Within rev-vdW-DF2, TaTi3Se8 (space group P-3m1) is found to have a density of states within about 0.4 eV of the Fermi level of 0.421 states/eV per atom. PdFe3 (space group P2/m) was studied in GGA-PBEsol, where its net magnetic moment equals 2.10 μB per atom. L12 Pd3Fe (space group Pm-3m) (7.5 GPa) was studied in DFT-LDA (remark: doubtful), where its mean Fermi velocity equals 2.486 10⁵ m/s. Within GGA-PBEsol, Mn4S3Se (space group P3m1) is found to have a density of 3.715 g/cm³, a mean distance to the nearest neighbour of 2.411 Å, a lattice constant a of 3.980 Å, a lattice constant c of 12.87 Å and a mean distance from the Mn site to its 4 nearest neighbours of 2.431 Å. ordered Mg0.25Hg0.75S (space group R3m) (lattice parameters set to MgCd3S4 values) was studied in GGA-PBEsol (remark: doubtful: the gap is so narrow that the bands may be crossed or inverted), where its theoretical smallest direct gap equals 0.026 eV. wolframite-type MoMnO4 (space group P2/c) (-1.5% (001) biaxial strain) was studied in GGA-PBEsol, where its net magnetic moment equals 0.83 μB per atom. Within HSE, AuCo4Ta (space group F-43m) (ferromagnetically ordered) is found to have a density of states within about 0.2 eV of the Fermi level of 0.506 states/eV per atom, a spin polarisation near the Fermi level of -41.70 % and a largest spin moment on one atom of 1.946 μB. Within BEEF-vdW, RuCu2Al3 (space group P-3m1) is found to have an elastic constant C33 of 267.5 GPa, an elastic constant C44 of 48.42 GPa, a Poisson's ratio (Hill average) of 0.311, a longitudinal speed of sound in a polycrystal of 5.951 km/s, a transverse speed of sound in a polycrystal of 3.117 km/s and an elastic Debye temperature of 436.1 K. Ti4NiAg (space group P4/mmm) was studied in PET-OMat-S (machine-learned potential), where its lowest optical phonon at the zone centre (negative if imaginary) equals 90.94 cm⁻¹. Within PET-OMAD-S+D3(BJ) (machine-learned potential), BiCaK (space group P4/nmm) is found to have a formation energy of -0.72 eV per atom. Within DFT-LDA, VW3Te8 (space group P-6m2) is found to have a net magnetic moment of 0.06 μB per atom. Within GGA-PBEsol, PtCo5NbTi (space group Pmm2) is found to have a volume of 11.9 Å³ per atom.